Calculated properties

At the r²SCAN level, Se on O's site in monoclinic HfO2 [P21/c] (on the O site with 3 Hf neighbours at a mean 2.08 Å, net spin 1 μB at charge +1 and 0 μB at charge 0) (remark: it has rearranged away from the named sites; one charge is never the lowest (negative U); such values missed their lab check) shows a Franck–Condon energy E<sub>FC</sub> in final charge state +1, from the ground-state geometry of initial charge state 0 of 0.89 eV, a Huang–Rhys factor in charge state +1, starting from the geometry of charge state 0 of 28, an effective phonon energy ħΩ in charge state +1, along the +1/0 configuration coordinate of 25 meV, a Franck–Condon energy E<sub>FC</sub> in final charge state 0, from the ground-state geometry of initial charge state +1 of 1.10 eV, a Huang–Rhys factor in charge state 0, starting from the geometry of charge state +1 of 33 and an effective phonon energy ħΩ in charge state 0, along the +1/0 configuration coordinate of 28 meV.